First-principles data

baddeleyite-type HfO2, F–H complex (F_O–H_i), O site surrounded by 4 Hf atoms averaging 2.20 Å away, m_tot(q = -1) = 1 μB, m_tot(q = -2) = 0 μB, q = -1 not in its ground-state configuration / DD-r²SCAN (remark: it has rearranged away from the named sites; one charge is never the lowest (negative U); the host also self-traps holes; such values missed their lab check) / emission FWHM at 0 K for hole capture in charge state -2: 0.49 eV